DFT results

Calculations on ordered In0.2Ga0.2Al0.6P (R3m) with r2SCAN yield an orientationally averaged effective hole mass (harmonic average) of 0.360 mₑ.

Calculations on Cs2MgPbSe2S2 (C2) with r2SCAN+SOC yield an orientationally averaged effective hole mass (harmonic average) of 0.726 mₑ and a ΔE_mix vs. I-42m Cs2MgPbSe4 and I-42m Cs2MgPbS4 of 4.187 meV/atom.

With TPSS, we obtain for ordered TiPtGe0.5Si0.5 (P-4m2) an orientationally averaged effective hole mass (harmonic average) of 0.704 mₑ.

Calculations on Cd3HgMg2S3Te3 (P31m) with r2SCAN yield an orientationally averaged effective hole mass (harmonic average) of 0.373 mₑ, a highest phonon frequency at q = 0 for the cell used in the calculation of 351.0 1/cm and a ΔE_mix vs. P3m1 MgCdSTe and P3m1 HgCdSTe of 0.083 meV/atom.

Calculations on ordered In0.125Ga0.625Al0.25P (R3m) with LDA yield an orientationally averaged effective hole mass (harmonic average) of 0.315 mₑ.

With r2SCAN+D3(BJ)-ATM, we obtain for CsHSe (P21/m) an orientationally averaged effective hole mass (harmonic average) of 0.986 mₑ.

With TASK, we obtain for Zn2Pb3Se2Te3 (Cm) an orientationally averaged effective hole mass (harmonic average) of 0.540 mₑ.

Calculations on ordered KBr0.75Cl0.25 (Imm2) with r2SCAN yield an orientationally averaged effective hole mass (harmonic average) of 1.873 mₑ, a highest phonon frequency at q = 0 for the cell used in the calculation of 145.6 1/cm and a ΔE_mix vs. P63/mmc KCl and P63/mmc KBr of 3.748 meV/atom.

Calculations on La2EuO4I (P4/mmm) with LDA+U (remark: doubtful) yield an orientationally averaged effective hole mass (harmonic average) of 2.775 mₑ.

With r2SCAN, we obtain for Al5N2P3 (R3m) an orientationally averaged effective hole mass (harmonic average) of 0.438 mₑ.

Calculations on MgCaSe2 (R-3m) with TASK yield an orientationally averaged effective hole mass (harmonic average) of 0.499 mₑ.

With rSCAN, we obtain for RbCsSiH6 (F-43m) an orientationally averaged effective hole mass (harmonic average) of 1.831 mₑ.